Simulation summary

Within DFT-r2SCAN, trigonal Ti6Ta2Mo (P-3, No. 147) is found to have a calculated band gap of 0.0 eV.
LiAl(IO3)4 (P-1) was studied in DFT-HSE06, where its calculated band gap equals 4.9 eV.
Within DFT-r2SCAN, tetragonal FeNiRh4Ga2 (P4/mmm, No. 123) is found to have a calculated band gap of 0.0 eV.
Within r²SCAN+rVV10, rhombohedral K4Pa3UTe8 (R-3m, No. 166) is found to have a calculated band gap of 0.0 eV.
Within DFT-HSE06, orthorhombic C10H10BiN11 (Cmc21, No. 36) is found to have a calculated band gap of 3.9 eV.
rhombohedral Fe3NbV2(PO4)6 (R3, No. 146) was studied in DFT-HSE06, where its calculated band gap equals 1.6 eV.
Within DFT-HSE06, orthorhombic Rb5BiO4F2 (Amm2, No. 38) is found to have a calculated band gap of 3.7 eV.
cubic RbLa3F10 (Fm-3m, No. 225) was studied in DFT-HSE06, where its calculated band gap equals 8.7 eV.